Within DFT (r2SCAN), the (100) surface of K2AgVSe4 [No. 70] (5.9-Å-thick slab) is found to have a surface energy of 0.69 J/m2.